First-principles data

PBEsol gives Ga6AlP2As5 (space group Cm) a hole effective mass m_h* harmonically averaged over directions of 0.130 mₑ.